With GFN1-xTB (tight binding), we obtain for ordered Si0.5Ge0.375Sn0.125 [P3m1, #156] a mean density of states in a window of roughly ±0.4 eV centred on E_F of 0.145 states/eV per atom.